At the PW91 level, Ni2In-type CaH2 [P63/mmc] (remark: doubtful: it includes the strain energy of another functional's geometry) shows a total-energy difference E − E_Pnma of 57.10 meV per atom. At the GFN1-xTB (tight binding) level, anatase TiO<sub>2</sub> [I4<sub>1</sub>/amd] shows a total-energy difference E − E_Pnma of -55.37 meV per atom. At the PBE+D3(BJ) level, Fe2P-type BaCl<sub>2</sub> shows a total-energy difference E − E_Pnma of 3.40 meV per atom. According to DFT-LDA, GeF<sub>2</sub> [P4<sub>2</sub>/mnm] (remark: doubtful: it includes the strain energy of another functional's geometry) has a total-energy difference E − E_Pnma of 127.8 meV per atom. According to AM05, PtSi [F-43m] (remark: doubtful: it includes the strain energy of another functional's geometry) has a total-energy difference E − E_Pnma of 403.9 meV per atom. At the PBEsol+D3(BJ) level, δ-HAlO<sub>2</sub> [Pnnm] shows a total-energy difference E − E_Pnma of 14.39 meV per atom. According to PET-MAD-S 1.6 (machine-learned potential), ZrSi [P6<sub>3</sub>/mmc] has a total-energy difference E − E_Pnma of 716.7 meV per atom. At the GGA-PBEsol level, NiSi [P63/mmc] (remark: doubtful: it includes the strain energy of another functional's geometry) shows a total-energy difference E − E_Pnma of 106.0 meV per atom. At the MACE-MPA-0 (machine-learned potential) level, LiTaO<sub>3</sub> [P4/mbm] shows a total-energy difference E − E_Pnma of -20.33 meV per atom. According to PW91, CaF2 [Pmc21] has a total-energy difference E − E_Pnma of 130.8 meV per atom. According to DFT-LDA, CaIrO3-type NaMgF<sub>3</sub> (initial space group Cmcm) (remark: doubtful: it includes the strain energy of another functional's geometry) has a total-energy difference E − E_Pnma of 27.57 meV per atom. According to GGA-PBEsol, calcite CaCO<sub>3</sub> [R-3c] has a total-energy difference E − E_Pnma of -12.23 meV per atom. According to vdW-DF2, zinc-blende SnS has a total-energy difference E − E_Pnma of 210.3 meV per atom. According to r²SCAN, Mg<sub>2</sub>SiO<sub>4</sub> [Pbam] has a total-energy difference E − E_Pnma of 166.2 meV per atom.